| compound | system | theory | remark | stable charge state q at EF = EV (4H-SiC) [e] | stable charge q for a Fermi energy at the 4H-SiC conduction-band edge [e] |
|---|---|---|---|---|---|
| C vacancy near the interface of SiO2 on 4H-SiC(11-20) | in 4H-SiC, 2.2 Å from interface 2, site coordinated by 4 Si | TASK | one site in one model; shallow levels aren't counted; the defect moves or rebonds away from this site | 1 | 0.00 |